First-principles data

Q: What does DFT-r2SCAN give for cubic K2TeCl6 (Fm-3m) (at 4 GPa)?
A: The electron band mass is 0.44 m_0.

Task: estimate the r2SCAN+D3(BJ) result for a nanosheet of Al2SeS (remark: doubtful).
Answer: electron band mass 0.56 m_0

Task: estimate the WC result for wurtzite aluminum nitride (-0.8% biaxial strain parallel to (10-10)).
Answer: electron band mass 0.30 m_0

Task: estimate the GFN1-xTB (tight binding) result for HfTi3O8 (C222) (+2.25% uniaxial strain along [100], other dimensions held) (remark: doubtful).
Answer: electron band mass 1.28 m_0

When unstrained AlSb (zincblende, F-43m) is measured, the electron mass is 0.39 m_e (X minimum).
Task: estimate the DFT (LDA) result for wurtzite AlSb (P63mc) (+2.25% biaxial strain in the (0001) plane).
Answer: electron band mass 0.14 m_0

Task: estimate the DFT-r2SCAN result for BaCaTi2O6 (Pm).
Answer: electron band mass 0.73 m_0

Task: estimate the PBE+D3(BJ) result for Se3Cl2 (P21/c) (remark: doubtful).
Answer: electron band mass 0.95 m_0

Q: What does DFT-PBEsol give for YInGa2O6 (R32)?
A: The electron band mass is 0.25 m_0.

Task: estimate the DFT (LDA) result for MgSn5O6 (Pm).
Answer: electron band mass 0.48 m_0

Task: estimate the DFT-r2SCAN result for Pb2AlTaO6 (P4/mmm) (+1% biaxial strain parallel to (001)).
Answer: electron band mass 0.45 m_0

Task: estimate the DFT-PBE result for BaSrZr2O6 (Amm2) (+3.38% shear, axes [100] and [010]).
Answer: electron band mass 0.53 m_0

Q: What does DFT-PBEsol give for calcite (calcium carbonate)?
A: The electron band mass is 1.79 m_0.

Task: estimate the DFT-PBE result for Ti3SiO8 (C2/m) (on the lattice of Sn3SiO8) (remark: doubtful).
Answer: electron band mass 1.08 m_0

Task: estimate the PBE+D3 result for Cd4SnGeSi2N8 (P1) (in the Zn4SnGeSi2N8 lattice).
Answer: electron band mass 0.26 m_0

Task: estimate the revPBE result for ZnGeO2 (Cmc2_1).
Answer: electron band mass 0.35 m_0

Q: What does DFT-r2SCAN give for Li2CdSiTe4 (I-4)?
A: The electron band mass is 0.62 m_0.

In experiments on unstrained SiC (α, wurtzite, P63mc), the electron mass is 0.6 m_e.
Task: estimate the GFN1-xTB (tight binding) result for 21R-silicon carbide (+2.4% biaxial strain parallel to (0001)).
Answer: electron band mass 0.58 m_0

Task: estimate the DFT (LDA) result for GaAlBN3 (Cm) (under 8 GPa pressure).
Answer: electron band mass 0.60 m_0

Task: estimate the DFT-PBE result for PbBi2HfO6 (R32) (under 6 GPa pressure).
Answer: electron band mass 2.39 m_0

Task: estimate the DFT-PBEsol result for InGaAlP3 (P3m1) (+1.5% biaxial strain parallel to (11-20)).
Answer: electron band mass 0.11 m_0

Q: What does DFT-PBEsol give for a sheet of BiSbSeTe2?
A: The electron band mass is 0.09 m_0.

Task: estimate the DFT-PBEsol result for Si5GeN8 (Pm).
Answer: electron band mass 0.47 m_0

Task: estimate the DFT-PBE result for Ba2ZrSi2O8 (P4bm) (+3% biaxial strain in the (001) plane).
Answer: electron band mass 0.51 m_0

Task: estimate the optB88-vdW result for PbSnI4 (R-3m) (+1.5% biaxial strain in (0001), no Poisson relaxation).
Answer: electron band mass 0.38 m_0